Simulation summary

[HSE06] sodium fluoride (NaF₃) (space group R3̄m, no. 166), (112̄0) surface, slab thickness = 3.7 Å: electron affinity (EA) = 5.3 eV